Calculated properties

Mn₂O₅Rb₄ [#15] by PBE+U => theoretical gap between occupied and unoccupied bands at the sampled k-points (may overestimate the band gap, reported as 0 below 0.1 eV) 0.21 eV
LaNiO₃Rb [#12] by PBE+U => theoretical gap between occupied and unoccupied bands at the sampled k-points (may overestimate the band gap, reported as 0 below 0.1 eV) 2.65 eV
Y2NiO4 [Cmce] by r²SCAN => theoretical gap between occupied and unoccupied bands at the sampled k-points (may overestimate the band gap, reported as 0 below 0.1 eV) 2.23 eV
K₂O₁₃Ta₄V₂ [#12] by PBE+U => theoretical gap between occupied and unoccupied bands at the sampled k-points (may overestimate the band gap, reported as 0 below 0.1 eV) 0.64 eV
O₂₀P₄V₃W [#3] by PBE+U => theoretical gap between occupied and unoccupied bands at the sampled k-points (may overestimate the band gap, reported as 0 below 0.1 eV) 0.00 eV
As₂CoLiO₇ [#5] by PBE+U => theoretical gap between occupied and unoccupied bands at the sampled k-points (may overestimate the band gap, reported as 0 below 0.1 eV) 1.49 eV
F₁₈K₆TiV₂ [#164] by PBE+U => theoretical gap between occupied and unoccupied bands at the sampled k-points (may overestimate the band gap, reported as 0 below 0.1 eV) 2.02 eV
O₉SrTi₂V₂ [#1] by r²SCAN => theoretical gap between occupied and unoccupied bands at the sampled k-points (may overestimate the band gap, reported as 0 below 0.1 eV) 0.32 eV
KMnNiF6 [Imma] by r²SCAN => theoretical gap between occupied and unoccupied bands at the sampled k-points (may overestimate the band gap, reported as 0 below 0.1 eV) 0.94 eV
As₅CaFe₆Ni₃ [#194] by PBE => theoretical gap between occupied and unoccupied bands at the sampled k-points (may overestimate the band gap, reported as 0 below 0.1 eV) 0.00 eV
Co₂Ga₅Si₄Tb₃ [#71] by PBE (remark: 4f levels left out) => theoretical gap between occupied and unoccupied bands at the sampled k-points (may overestimate the band gap, reported as 0 below 0.1 eV) 0.00 eV
Fe₃Ge₇Nd₃ [#38] by PBE (remark: 4f levels left out) => theoretical gap between occupied and unoccupied bands at the sampled k-points (may overestimate the band gap, reported as 0 below 0.1 eV) 0.00 eV